DFT results

crystal  space group  case  theory  result
trigonal S3 Sn1 Te1 Zr1  P3m1  -1.5% biaxial strain parallel to (0001), zero out-of-plane strain  PBE+D3(BJ)  mean nearest-neighbour (NN) spacing 2.623 Å; d_min(Te–first shell) 2.906 Å; longest Te bond length in the first coordination shell 2.932 Å
Ti5SnN6  C2/m  +4.5% biaxial strain in the (001) plane, other dimensions held  GGA-PBE  mean nearest-neighbour (NN) spacing 2.186 Å; d_min(Ti–first shell) 2.139 Å; longest Ti bond length in the first coordination shell 2.410 Å
monoclinic Co2 In1 Sb1  P2₁  uniaxial ε_[001] = +1.5%, ε⊥ = 0  r²SCAN  mean nearest-neighbour (NN) spacing 2.529 Å; d_min(Co–first shell) 2.499 Å; longest Co bond length in the first coordination shell 3.314 Å
NbCrAlC  P-6m2  +2.4% biaxial strain in the (11-20) plane, other dimensions held  r²SCAN  mean nearest-neighbour (NN) spacing 2.250 Å; d_min(Nb–first shell) 2.192 Å; longest Nb bond length in the first coordination shell 2.208 Å
orthorhombic Al3 Ni1 Ru2  Pmmm  uniaxial ε_[100] = +2.25%, ε⊥ = 0  GGA-PBE  mean nearest-neighbour (NN) spacing 2.558 Å; d_min(Ru–first shell) 2.519 Å; longest Ru bond length in the first coordination shell 3.101 Å
Cd1 P2 S6 Zn1  -  atomically thin sheet, under an in-plane biaxial strain of -2%  GGA-PBE  mean nearest-neighbour (NN) spacing 2.161 Å; height difference Δz between the highest and lowest atoms 3.362 Å; d_min(S–first shell) 2.042 Å; longest S bond length in the first coordination shell 2.042 Å
tetragonal Nb6 Pd1 Pt1  P4/mmm  using the W₆PtPd cell parameters  GGA-PBE  mean nearest-neighbour (NN) spacing 2.814 Å; mean distance d_avg of the 12 nearest atoms from the Nb site 2.819 Å
rhombohedral Al2 N5 Sc2 Y1  R3m  -3% biaxial strain parallel to (0001), zero out-of-plane strain  GGA-PBEsol  mean nearest-neighbour (NN) spacing 2.133 Å; d_min(Sc–first shell) 2.175 Å; longest Sc bond length in the first coordination shell 2.180 Å
Na3As  P63/mmc  on the lattice of Na3Sb  GGA-PBEsol  mean nearest-neighbour (NN) spacing 3.080 Å; mean distance d_avg of the 11 nearest atoms from the As site 3.292 Å
cubic Ge1 O6 Sr2 Ti1  Fm3̄m  using the Sr₂ZrGeO₆ cell parameters  GGA-PBEsol  mean nearest-neighbour (NN) spacing 2.128 Å; mean distance d_avg of the 6 nearest atoms from the Ti site 2.003 Å
orthorhombic Ge3 Pd1 Pt5  Amm2  sheared by +3.6% between the [100] and [001] axes  GGA-PBEsol  mean nearest-neighbour (NN) spacing 2.496 Å; d_min(Ge–first shell) 2.446 Å; longest Ge bond length in the first coordination shell 2.839 Å
tetragonal Lu1 O6 Sc2 Y1  P4/mmm  using the LuYAl₂O₆ cell parameters  GGA-PBE  mean nearest-neighbour (NN) spacing 2.003 Å; mean distance d_avg of the 6 nearest atoms from the Sc site 1.851 Å
Ge2SbScSe5  -  sheet, -1% biaxial strain in its plane  GGA-PBEsol  mean nearest-neighbour (NN) spacing 2.717 Å; height difference Δz between the highest and lowest atoms 13.09 Å; d_min(Se–first shell) 2.593 Å; longest Se bond length in the first coordination shell 2.967 Å
hexagonal K6 Te4 Zn1  P6₃mc  using the K₆CdTe₄ cell parameters  GGA-PBE  mean nearest-neighbour (NN) spacing 3.207 Å; mean distance d_avg of the 4 nearest atoms from the Zn site 2.775 Å
trigonal Al6 Co1 Ni3  P3m1  using the Ru₃CoAl₆ cell parameters  GGA-PBEsol  mean nearest-neighbour (NN) spacing 2.475 Å; mean distance d_avg of the 11 nearest atoms from the Ni site 2.607 Å
Al1 Co1 P2 S6  -  atomically thin sheet  GGA-PBEsol  mean nearest-neighbour (NN) spacing 2.127 Å; height difference Δz between the highest and lowest atoms 3.016 Å; lattice constant a 5.784 Å; mean distance d_avg of the 6 nearest atoms from the Co site 2.406 Å